DFT results

formula  method  remark  log₁₀ of the desorption rate coefficient in s⁻¹ at 200 °C  log₁₀ of the desorption rate coefficient in s⁻¹ at 300 °C  log₁₀ of the desorption rate coefficient in s⁻¹ at 400 °C
CH3C(O)NCH2_ads on ruthenium (10-15)  detailed balance with unit sticking on RPBE//rev-vdW-DF2  the same calculation in rev-vdW-DF2 missed its lab check on binding energies  -3.4  0.3  3.0